Within DFT-HSE06, NaZnSO4F (C2/c) is found to have a lattice constant a of 6.712 Å, a lattice constant b of 8.636 Å and a lattice constant c of 7.160 Å.

Within DFT-r2SCAN, the In_{Ga} defect in GaAl5 (P-3m1) (substitution level 1/4) is found to have a lattice constant a of 2.864 Å, a lattice constant c of 13.90 Å, a mean distance from the doped site to its 12 nearest neighbours of 2.907 Å and a change in volume per atom of 2.435 %.

The Ge_{P} defect in wurtzite indium monophosphide (P63mc) (substitution level 1/18) was studied in DFT-r2SCAN, where its lattice constant a equals 4.171 Å, its lattice constant c equals 6.884 Å, its mean distance from the doped site to its 4 nearest neighbours equals 2.592 Å and its change in volume per atom equals 0.646 %.

Within DFT-r2SCAN, the Pd_{Ca} defect (10-fold site) in Ca3SiO (Imma) (substitution level 1/18) is found to have a lattice constant a of 6.606 Å, a lattice constant b of 9.446 Å, a lattice constant c of 6.662 Å, a mean distance from the doped site to its 2 nearest neighbours of 2.480 Å and a change in volume per atom of 0.219 %.

Within DFT-r2SCAN, PtNi2Al3 (P-3m1) is found to have a lattice constant a of 4.152 Å, a lattice constant c of 10.21 Å, a density of 8.572 g/cm³, a mean distance to the nearest neighbour of 2.488 Å and a shortest distance between two atoms of 2.442 Å.

Ga5Al2As7 (Imm2) was studied in DFT-r2SCAN, where its lattice constant a equals 4.014 Å, its lattice constant b equals 28.07 Å and its lattice constant c equals 5.665 Å.

Within DFT-r2SCAN, the Bi_{Sn} defect in Ag4Sn2Se5 (C2/m) (substitution level 1/6) is found to have a lattice constant a of 7.310 Å, a lattice constant b of 4.222 Å, a lattice constant c of 18.39 Å, a mean distance from the doped site to its 6 nearest neighbours of 2.971 Å and a change in volume per atom of 1.111 %.

Within DFT-r2SCAN, iron diindium tetraselenide (I-42m) is found to have a lattice constant a of 5.812 Å and a lattice constant c of 11.57 Å.